First-principles data

According to PBEsol, Sr2ScBiO6 (space group P21/c) has a lowest zone-centre optic mode frequency (negative when imaginary) of 83.13 1/cm.
According to rVV10, AlBiSe (space group P21/m, monoclinic) has a lowest zone-centre optic mode frequency (negative when imaginary) of 44.93 1/cm.
At the PBEsol level, NbRhPt3 (space group Cmcm, orthorhombic) shows a lowest zone-centre optic mode frequency (negative when imaginary) of 74.88 1/cm.
At the PBEsol level, MgRhIn2 (space group Cmcm, orthorhombic) shows a lowest zone-centre optic mode frequency (negative when imaginary) of 70.42 1/cm.
According to PET-OMAD-S (machine-learned potential), CaPtAuAl2 (space group P4/nmm, tetragonal) has a lowest zone-centre optic mode frequency (negative when imaginary) of 41.76 1/cm.
At the PET-OMat-S (machine-learned potential) level, MgGa2GeN4 (space group I-42m, tetragonal) shows a lowest zone-centre optic mode frequency (negative when imaginary) of 196.8 1/cm.
According to MACE-MPA-0 (machine-learned potential), Y5SnS4 (space group I4/m, tetragonal) has a lowest zone-centre optic mode frequency (negative when imaginary) of 67.64 1/cm.
According to PBEsol, Ta4Ru (space group I4/m, tetragonal) has a lowest zone-centre optic mode frequency (negative when imaginary) of 130.8 1/cm.
According to MACE-MPA-0 (machine-learned potential), SmNi4Sn2 (space group I4/mcm) has a lowest zone-centre optic mode frequency (negative when imaginary) of 61.77 1/cm.
At the MACE-MPA-0+D3(BJ) (machine-learned potential) level, Y2ScGaN4 (space group C2/m, monoclinic) shows a lowest zone-centre optic mode frequency (negative when imaginary) of 39.52 1/cm.
According to PBEsol, Na3Ba3PBi2 (space group P-62m, hexagonal) has a lowest zone-centre optic mode frequency (negative when imaginary) of 64.19 1/cm.
At the SevenNet-0 (machine-learned potential) level, Co3PdNi (space group Cmcm) shows a lowest zone-centre optic mode frequency (negative when imaginary) of 35.52 1/cm.
According to PET-OMat-S (machine-learned potential), CrNbCN (space group R3m, rhombohedral) has a lowest zone-centre optic mode frequency (negative when imaginary) of 165.2 1/cm.
According to PBEsol, BaSrPdAl (space group R3m) has a lowest zone-centre optic mode frequency (negative when imaginary) of 54.04 1/cm.
At the PBEsol level, Sr5SnSe6 (space group C2/m) shows a lowest zone-centre optic mode frequency (negative when imaginary) of 66.55 1/cm.
At the PBEsol level, NiAu2Zn3 (space group P4/mmm, tetragonal) shows a lowest zone-centre optic mode frequency (negative when imaginary) of 55.13 1/cm.
According to MACE-MPA-0 (machine-learned potential), Y5Ag (space group P4/mmm, tetragonal) has a lowest zone-centre optic mode frequency (negative when imaginary) of 53.57 1/cm.
According to SevenNet-0 (machine-learned potential), PdAu8Zn6 (space group R-3, rhombohedral) has a lowest zone-centre optic mode frequency (negative when imaginary) of 17.80 1/cm.
At the EAM (force field) level, Pt3Cu4Al (space group R3m, rhombohedral) shows a lowest zone-centre optic mode frequency (negative when imaginary) of 32.73 1/cm.
According to EAM (force field), NiAl5 (space group P4/mmm, tetragonal) has a lowest zone-centre optic mode frequency (negative when imaginary) of 107.4 1/cm.
According to PBEsol, InAuAs2 (space group C2/m) has a lowest zone-centre optic mode frequency (negative when imaginary) of 51.52 1/cm.
According to MACE-MPA-0 (machine-learned potential), Zr2Ti2CrN5 (space group I4/mmm, tetragonal) has a lowest zone-centre optic mode frequency (negative when imaginary) of 93.60 1/cm.
At the PBEsol level, Ba3SnN (space group P63/mmc, hexagonal) shows a lowest zone-centre optic mode frequency (negative when imaginary) of 34.94 1/cm.
At the PET-MAD-S 1.6 (machine-learned potential) level, Ta2MoGa (space group P4/mmm, tetragonal) shows a lowest zone-centre optic mode frequency (negative when imaginary) of 86.86 1/cm.
At the PET-MAD-S 1.6 (machine-learned potential) level, Sc2NS (space group P63/mmc, hexagonal) shows a lowest zone-centre optic mode frequency (negative when imaginary) of 131.4 1/cm.
According to PBEsol, MgIrAgIn (space group F-43m) has a lowest zone-centre optic mode frequency (negative when imaginary) of 97.22 1/cm.
At the PET-OMat-S (machine-learned potential) level, Sc5S6 (space group C2/m) shows a lowest zone-centre optic mode frequency (negative when imaginary) of 144.8 1/cm.
At the PBEsol level, ScPd5Ag2 (space group I4/mmm, tetragonal) shows a lowest zone-centre optic mode frequency (negative when imaginary) of 101.5 1/cm.
At the PBEsol level, HfRhCuAl (space group F-43m, cubic) shows a lowest zone-centre optic mode frequency (negative when imaginary) of 112.2 1/cm.
According to PBEsol, Cr4AuGaC2 (space group P-6m2) has a lowest zone-centre optic mode frequency (negative when imaginary) of 61.66 1/cm.
According to PET-OMAD-S (machine-learned potential), Ca4Sn2N (space group I41/amd, tetragonal) has a lowest zone-centre optic mode frequency (negative when imaginary) of 25.09 1/cm.
At the PET-OMAD-S (machine-learned potential) level, MgPt8 (space group I4/mmm, tetragonal) shows a lowest zone-centre optic mode frequency (negative when imaginary) of 98.09 1/cm.